Computed values

Calculations on LaMnSbO6 in P312, trigonal with DFT (PBEsol) yield a longitudinal speed of sound in a polycrystal of 6.233 km/s, a transverse speed of sound in a polycrystal of 3.143 km/s and an elastic Debye temperature of 445.3 K. Calculations on Zr2Co2Cu in Immm, orthorhombic with EAM (force field) (remark: doubtful: it relaxed to a cell whose proportions differ from the given one's by over 8%) yield a lowest optical phonon at the zone centre (negative if imaginary) of 55.98 cm⁻¹. Calculations on BaAl2ZrO6 in P21/c (at 2.5 GPa) with DFT (PBEsol) yield a mean electron mass of 0.49 m_e. With r²SCAN+D3(BJ), we obtain for In2Ga4Te3S3 in Cm (+6.75% shear strain between [010] and [001]) a mean distance to the nearest neighbour of 2.482 Å, a shortest distance from Ga to its first shell of neighbours of 2.319 Å and a longest distance from Ga to its first shell of neighbours of 2.703 Å. With DFT (LDA), we obtain for BaCuZn2 in Cmcm, orthorhombic (-0.75% [100] uniaxial strain) a density of states within about 0.2 eV of the Fermi level of 0.484 states/eV per atom. With rVV10, we obtain for PdNb2S6 in C2/m, monoclinic ((010)-plane biaxial strain: +2.4%, cell clamped out of plane) a density of states within about 0.2 eV of the Fermi level of 0.178 states/eV per atom, an energy relative to the unstrained cell of 8.180 meV/atom and a mean in-plane stress, positive in tension of 2.550 GPa. With DFT (PBEsol), we obtain for Cu2CdSnSe3Te in Amm2, orthorhombic a computed band gap of 0.00 eV. Calculations on Y2CoWO6 in R-3, rhombohedral (ferromagnetic) with hybrid DFT (HSE06) yield a net moment of 0.30 μB/atom.